DFT results

CaPt2Au4 [I4/mmm], under uniaxial strain of +2.4% in the [110] direction by r2SCAN meta-GGA => unit cell dimension a 6.960 Å, c-axis length 5.415 Å, mass per unit volume 15.43 g/cc, nearest-neighbor distance averaged over all atoms 2.793 Å, shortest Pt–neighbor distance in the first coordination shell 2.708 Å, longest Pt–neighbour distance in the first coordination sphere 2.881 Å
CuGaF4 [P-43m], at 4 gigapascals by r2SCAN meta-GGA (remark: doubtful) => unit cell dimension a 4.351 Å, mass per unit volume 4.219 g/cc, nearest-neighbor distance averaged over all atoms 1.817 Å, mean distance d_avg of the 4 nearest atoms from the Ga site 1.783 Å
ZrTaNb [P3m1], -3.6% isotropic strain within the (0001) plane by r2SCAN meta-GGA => unit cell dimension a 4.584 Å, c-axis length 3.117 Å, mass per unit volume 10.69 g/cc, nearest-neighbor distance averaged over all atoms 2.794 Å, shortest Nb–neighbor distance in the first coordination shell 2.767 Å, longest Nb–neighbour distance in the first coordination sphere 3.117 Å
In7Sn5 [Pmm2] by r2SCAN meta-GGA => unit cell dimension a 3.187 Å, lattice constant b 10.32 Å, c-axis length 9.833 Å, mass per unit volume 7.175 g/cc, nearest-neighbor distance averaged over all atoms 3.187 Å